First-principles data

HISS run on V_O–H complex near the a-Al2O3/a-InGaZn4O7 interface, 0.4 Å into the amorphous Al2O3 from interface 2 (remark: one site in one model; one charge is only metastable; the passivant doesn't stay bonded at the defect; a nearby site is lower; a lower state of another sort isn't counted; includes a wider rearrangement of the stack; an unsure charge correction; the same calculation in HSE06 missed its lab check) finished: thermodynamic charge-state transition energy (+3/+1) measured from the valence band top of amorphous InGaZn4O7 = 3.92 eV